When a suspended (0001)-oriented film, 1.75 nm in thickness, of MoP (molybdenum phosphide) [P-6m2] (11 atomic layers, Mo-terminated on both sides, ordered O adlayer of 5.5 atoms/nm² on the top surface) is calculated with r2SCAN (remark: this method missed its lab check on elements' work functions), the mean work function φ (upper and lower surfaces) is 4.49 eV.

We ran HSE06 on r²SCAN geometries on a Zn atom (neighbours O at 1.92, 2.01, 2.04 and 2.05 Å; nearest metal Ga at 2.81 Å; 2.71 Å from the defect) at an O vacancy holding one H (charge 0; as H on metal; the missing O was bonded to 1 Ga and 2 Zn; nearest metals Zn at 1.8 Å, Zn at 2.1 Å, Zn at 2.7 Å, Zn at 2.8 Å and Ga at 2.8 Å) in amorphous Ga-Zn oxide (Ga:Zn = 1:5) (remark: a learned potential made the glass; the structure isn't a minimum in HSE06; this form is never the stable one in HSE06) and found that its s-projected atomic spin population (PAW sphere) is 0.002 electrons, its p component of the local spin magnetization in the PAW sphere is 0.001 electrons and its net spin of d character in the atom's projector augmented-wave sphere is 0.002 electrons.

We ran HSE06 on r²SCAN+rVV10 geometries on wurtzite Al0.83Sc0.17N with La on 8.33% of the cation sites (stress-free, one quasi-random Al36Sc8La4N48 cell, lowest unconstrained path found for polarization reversal in 48 formula units) and found that its calculated energy band gap (at the transition state) is 3.53 eV.

When a single Cu adatom on Co(0001) with Si in a quarter of its top layer is calculated with transition-state theory on RPBE (remark: not checked against measurements; the added element's arrangement is assumed; only a scale, as the barrier is under 3 kT), the single-path hopping rate in the most favorable direction at 100 °C is 1.1e+11 s⁻¹, the single-path hopping rate in the most favorable direction at 250 °C is 2.4e+11 s⁻¹ and the single-path hopping rate in the most favorable direction at 400 °C is 3.6e+11 s⁻¹.

We ran transition-state theory on rev-vdW-DF2//r²SCAN+rVV10 on the reaction [C4H9S]* + MoCp2H2 → H* + [C4H9S]MoH(C5H5)2 (MoCp2H2 = bis(cyclopentadienyl)dihydridomolybdenum) at a full inhibitor layer of butanethiol (bound by BuSH → C4H9S* + ½ H2; 5.9 per nm²) on pristine Mo(110) (surface cell area 1.54 nm², p = 10 Pa) (remark: not checked against measurements; a higher saddle may lie on the way; from a constrained structure, not a true saddle; other bonds change too; the top may be a constrained point on the way into the layer; with estimated vibrations) and found that its log10(net TOF / s⁻¹) at 150 °C, without competing reactions is -59.5, its log10(net TOF / s⁻¹) at 250 °C, without competing reactions is -48.3 and its log10(net TOF / s⁻¹) at 350 °C, without competing reactions is -40.8.

We ran LC-ωPBE-D3(BJ)/SMD//B3LYP-D4 on the reaction H2O + Si(OH)(SiH3)3 → Si(OH)2(SiH3)2 + SiH4 in aqueous solution (undissociated solutes at 1 mol L⁻¹ in pure water, no explicit solvent molecules) (remark: checked against only a few measurements) and found that its reaction Gibbs energy ΔrG at 25 °C is -84.8 kJ mol⁻¹.

We ran TASK on r²SCAN+rVV10 geometries on As-doped 2H-MoSe2 (P63/mmc, 6.25% of Se sites substituted, 2.0×10²¹ cm⁻³) (layered crystal in bulk form, neutral dopant superlattice, r2SCAN+rVV10 cell parameters of the undoped host, SOC excluded) (remark: not checked against measurements) and found that its Fermi level depth below the valence band maximum (undoped host, rigid-band approximation, same hole concentration) is 0.478 eV and its density of states at EF with the host bands unperturbed and EF shifted to give the same hole concentration is 1.4e+22 per eV per cm³.

When the removal of one surface atom as SiBr4(g) on originally adsorbate-free NiSi(010) (space group setting Pnma, shortest cell edge b) after an uptake of 10.6 Br atoms/nm² (1.13 nm^2 surface supercell) is calculated with rev-vdW-DF2//r²SCAN+rVV10 (remark: not checked against measurements; a rebuilt layer, which a real surface needn't reach; an upper bound; the starting surface has a lower form), the energy of removal at the most favourable site found, using surface ligands where any are needed is 0.68 eV.

We ran LAK on r²SCAN geometries on an O atom (bonded to 1 In and 3 Zn; 3.59 Å from the defect) at an O vacancy holding one H (charge +1; as H on metal; the missing O was bonded to 1 In, 1 Ga and 1 Zn; nearest metals Ga at 1.8 Å, In at 2.0 Å, Zn at 2.8 Å, In at 3.4 Å and Zn at 3.7 Å) in amorphous oxide with a metal composition of In:Ga:Zn = 5:1:6 (remark: such values missed their lab check; a learned potential made the glass; the sign means little, as η is near 1) and found that its ¹⁷O QCC (C_Q) is 1.44 MHz.

When Re on Si's site in Si2ON2 [Cmc21] is calculated with HSE06, the ZPL (e⁻ capture at q = +1) is 3.89 eV, the dFC (electron capture, initial charge state +1) is 0.79 eV, the average phonon energy ⟨ħω⟩ for electron trapping at a defect of charge +1 is 107 meV, the lower bound on the electron–phonon coupling strength (Huang–Rhys S) for electron capture at defect charge +1 is 7.4, the classical CC-diagram barrier to nonradiative electron trapping by a defect of charge +1 is 3.06 eV and the emission peak energy for radiative electron capture in charge state +1 is 3.10 eV.

When HgCd2 [I4/mmm] is calculated with RPBE + Boltzmann transport with electron-phonon scattering (remark: the same calculation in r2SCAN missed its lab check on Hall coefficients for a constant mean free path; the functionals disagree on the Hall coefficient's sign; the phonons aren't converged), the weak-field ordinary Hall coefficient at 295 K with the magnetic field along the a axis is -0.760 ×10⁻¹⁰ m³/C, the low-field ordinary RH (295 K, H ∥ c) is -0.509 ×10⁻¹⁰ m³/C, the low-field ordinary Hall constant at 295 K, averaged over field directions (positive if hole-like) is -0.676 ×10⁻¹⁰ m³/C and the phonon-limited μH at 295 K (from directional averages) is 3.0 cm²/Vs.

We ran HSE06 on r²SCAN geometries on an O atom (bonded to 2 Ga and 1 Zn at 1.87 to 2.03 Å) in a-GaZnO (Ga:Zn = 1:2) (undefected host, quenched structure no. 1) (remark: such values missed their lab check; a learned potential made the glass) and found that its ¹⁷O QCC (C_Q) is -4.27 MHz.

We ran r²SCAN+rVV10 on Pd on W's site in free-standing monolayer 2H-WS2 (remark: an unsure charge correction; such values missed their lab check) and found that its charge-state transition level (-/2-) referenced to the VBM is 2.51 eV, its charge-state transition level (-/2-) under the CBM is -0.53 eV and its CTL (-1/-2) w.r.t. vacuum is -3.45 eV.

When a Ga atom (bonded to 5 O; 3.19 Å from the defect) at interstitial H (charge -1; as H on metal; nearest metals Ga at 1.6 Å, Ga at 2.8 Å, Ga at 2.9 Å, Ga at 3.0 Å and Ga at 3.2 Å) in amorphous Ga2O3 is calculated with r2SCAN (remark: not checked against measurements; a learned potential made the glass; usually not the lowest form at this charge; without the cell's charged background, about 0.2 eV higher per unit of positive charge; with the core hole its sign may differ), the Ga 1s binding energy shift in the initial-state approximation, relative to the Ga mean in the pristine film is -0.08 eV and the Ga 1s binding energy shift without final-state effects, relative to the same atom in the absence of the defect is -0.15 eV.

We ran PBEsol on HSE06 geometries on a Mg-for-In substitution (Mg_{In}) in bixbyite In2O3 (charge +1, spin 1, on the In site with 6 O at a mean 2.19 Å, about C1 symmetry, nucleus: In with 6 O at 2.12 to 2.32 Å, 4.28 Å from the atom with the most spin) (remark: a lower, rearranged state exists; the isotropic part lacks core polarization) and found that its ¹¹⁵In isotropic hyperfine constant is -58.7 MHz and its anisotropic ¹¹⁵In hyperfine interaction constant b (A∥ = a + 2b) is 2.34 MHz.

When the gas-phase dissociation Ir(MeCp)⁻ → Ir⁻ + MeCp is calculated with ωB97M-V//ωB97X-D3(BJ) (remark: not checked against measurements), the reaction energy for dissociation at 0 K is 2.50 eV.

When the gas-phase reaction SeClI → SeCl + I is calculated with a collision-limit estimate on CCSD(T)//PBE0-D3(BJ) (remark: not checked against measurements; spin-orbit coupling is treated only roughly), the log10 k∞ (s⁻¹), upper bound, 200 °C is -1.6, the log10 k∞ (s⁻¹), upper bound, 300 °C is 1.3 and the log10 k∞ (s⁻¹), upper bound, 400 °C is 3.4.

We ran r2SCAN on an O atom (bonded to 1 In, 1 Ga and 2 Zn at 1.83 to 2.22 Å) in amorphous oxide with a metal composition of In:Ga:Zn = 1:1:2 (undefected host, quenched structure no. 5) (remark: such values missed their lab check; a learned potential made the glass) and found that its ¹⁷O QCC (C_Q) is -3.00 MHz and its asymmetry parameter η of the electric field gradient tensor is 0.16.

We ran HSE06 on r²SCAN geometries on an O atom (bonded to 3 Ga; 3.14 Å from the defect) at an O vacancy holding one H (charge -1; as H on metal; the missing O was bonded to 2 Ga and 1 Zn; nearest metals Ga at 1.2 Å, Ga at 1.8 Å, Zn at 2.5 Å, Ga at 3.3 Å and Ga at 3.3 Å) in a-GaZnO (Ga:Zn = 5:1) (remark: such values missed their lab check; a learned potential made the glass; metals trap two of the electrons, and in HSE06 such forms are almost never as stable as charge +1) and found that its ¹⁷O QCC (C_Q) is 6.84 MHz.

When F on O's site next to a vacancy of Si in alpha-quartz SiO2 [P3221] (charge -2, C1 symmetry, local vibrational mode: the only one, mainly a stretch of Si-F, in a phonon gap) is calculated with RPBE at r²SCAN's lattice (remark: its lab check passed, but had no case like this), the harmonic vibrational frequency is 939 cm-1.

When [Fe(H2O)6]³⁺(aq) + Cl⁻(aq) ⇌ [FeCl(H2O)5]²⁺(aq) + H2O is calculated with LC-ωPBE-D3(BJ)/SMD//B3LYP-D4 with no outer waters (remark: the same calculation in ωB97M-V/SMD missed its lab check; the method's mean absolute error on like measurements is 8.8 log units), the log K for binding at 25 °C is 15.4.

We ran LC-ωPBE-D3(BJ)/SMD//B3LYP-D4 on aqueous Si-O scission with OH⁻ as the etching species (Si(OH)3-OSiF3 cluster for SiO2) (associative pathway, 3 additional explicit waters, etchant concentration 1 mol/L) (remark: this method missed its lab check) and found that its Gibbs free energy of activation ΔG‡ at 25 °C for the greatest climb from the reactants or any previously reached minimum is 54.3 kJ mol⁻¹ and its log10(k_Eyring/s⁻¹) per bond at 25 °C with 1 mol/L etchant is 3.3.

When interstitial Na in monoclinic HfO2 [P21/c] is calculated with DD-RSH-CAM (remark: a lower state may be missing; the carriers may be the host's own; this method missed its lab check), the charge-state transition level (+/0) referenced to the VBM is 6.20 eV and the charge-state transition level (+/0) under the CBM is 0.58 eV.

We ran HSE06 on r²SCAN geometries on InGaZnO4 in the R3m structure with 11.1% Si occupancy of the Zn positions (dopant density 1.4×10²¹ cm⁻³) (Ga/Zn layer-ordered crystal, periodic neutral dopants, pristine r2SCAN cell, no SOC) (remark: this method missed its lab check) and found that its band-filling shift of the absorption edge for as many electrons in the rigid bands of the dopant-free host is 1.902 eV, its m*e,opt of the undoped host in the RBA at matched carrier density is 0.619 mₑ and its unscreened plasma energy Ep for an equal density of conduction electrons in the frozen band structure of the undoped crystal is 2.46 eV.